compound; space group; case; theory; remark; result; measured
BeCN₂; #33; -; HSEsol; -; theoretical band gap 6.79 eV; -
As₂₀Ga₂₅K₉; #215; -; r2SCAN+rVV10; -; bulk modulus 56 GPa; -
C₃K₅N₆Tl; #1; -; r²SCAN; -; "theoretical least direct gap 3.56 eV; theoretical band gap with spin-orbit coupling 2.97 eV"; -
AuCo₃Ga₂; #51; -; r²SCAN; -; volume 13.2 Å³ per atom; -
Ag₂CdS₄Sn; #82; -; DD-r2SCANH with spin-orbit coupling; -; excess of the least direct gap over the band gap by DD-r2SCANH 0.00 eV; -
gamma-AlTi; -; -; r²SCAN; -; "shear modulus 77 GPa; Young's modulus 189 GPa"; AlTi (γ, P4/mmm): shear modulus = 75.7 GPa (298 K), Young's modulus = 170 GPa (approximate value)
TiPd4Zn3; Im-3m; (110) surface; r²SCAN; -; "adsorption energy of O by r2SCAN -1.23 eV; adsorption energy of CO by r2SCAN -1.28 eV; adsorption energy of O less that of CO by r2SCAN 0.05 eV"; -
Al₃FeNb₂; #166; -; r²SCAN; -; volume 15.1 Å³ per atom; -
F₉NaO₃Rb₄TiW; #6; (011) slab; r²SCAN; perhaps lowered by a distortion; surface energy 0.33 J/m²; -
Ba₇Ca₈O₁₆Zn; #4; -; r2SCAN0; -; density 4.89 g/cm³; -
PdSn₂; #140; (211) slab; r²SCAN; -; surface energy 0.54 J/m²; -
Al₂Cd₂Te₅; #5; (001) slab; r2SCAN+rVV10; -; surface energy 0.40 J/m²; -
Al₉Ir₂La; #191; (101̄0) slab; r²SCAN; -; surface energy 1.21 J/m²; -
BBiCKO₆Rb; #166; -; r2SCAN+rVV10; -; "electrons' distance to the next band at their edge 0.55 eV; holes' least distance to the next band, among the states near their edge 0.01 eV; hole mass in the lightest direction 1.56 mₑ; distance from the holes' edge to the other spin's 0.00 eV; holes' distance to the next band at their edge 0.05 eV"; -
OSn₂Sr₆; #14; -; HSE06; -; theoretical band gap 0.47 eV; -
BaO₇Ti₃; #11; (001) slab; r²SCAN; -; surface energy 0.86 J/m²; -
cubic BaTiO3; Pm-3m; -; r²SCAN; -; formation energy -3.41 eV per atom; BaTiO3 (P4mm): formation enthalpy = -394.8 kcal/mol
AlNi₉U₂; #71; -; PBEsol; -; theoretical band gap 0.00 eV; -
Pt₃W; #12; -; r²SCAN; -; "shear modulus 126 GPa; Young's modulus 332 GPa"; -
BaGeMg₃N₄; #2; -; HSE06; -; theoretical least direct gap 3.65 eV; -
Ac₂Al₂BaO₉Ti; #65; -; r²SCAN; -; "shear modulus 123 GPa; Young's modulus 305 GPa"; -
Pd₁₃Rh₂Y₅; #123; -; r²SCAN; -; "largest atomic moment 0.63 μB; magnetisation 0.00 T; size of the spin polarisation at Fermi level 0.00 %; lead of parallel spins over the best other order -9 meV per magnetic atom"; -
C₂Si; #92; -; HSE06; -; volume 9.1 Å³ per atom; -
Cu₂Se₂Te; #5; -; r2SCAN+rVV10; -; "shear modulus 25 GPa; Young's modulus 67 GPa"; -